ordered Ta₀.₅Nb₀.₅W (C2/m, #12) (C2/m order with 44% unlike pairs) was studied in PET-OMat-S (machine-learned potential), where its total energy with respect to the P2/m-ordered phase equals 0.755 meV/atom.